Computed values

diamond cubic Si, oxygen–nitrogen complex (O_i–N_Si), C1-symmetric defect with net charge -1
functional: HSE06 at r2SCAN's lattice
O–Si separation averaged over 2 neighbours of the defect's oxygen atom (64-site supercell, single-k-point sampling): 1.625 angstrom
N–Si separation averaged over 3 neighbours of the defect's nitrogen atom (64-site supercell, single-k-point sampling): 1.806 angstrom

Si2N2O in Cmc21, N on O's site next to O on N's site, charge -2, C1 symmetry
functional: RPBE at r2SCAN's lattice
remark: the structure may be metastable in r2SCAN
average O–Si bond length over 2 bonds to the defect O: 1.826 angstrom

4H-SiC in P63mc, Si on C's site next to interstitial O, 4H polytype, charge -2, Cs symmetry
functional: PBEsol at r2SCAN's lattice
average O–Si bond length over 2 bonds to the defect O: 1.767 angstrom

β-Si3N4, vacancy–oxygen complex (V_Si–O_N), Cs-symmetric defect, net charge -3
functional: PBEsol at r2SCAN's lattice
remark: further local modes may be missing
average O–Si bond length over 2 bonds to the defect O: 1.631 angstrom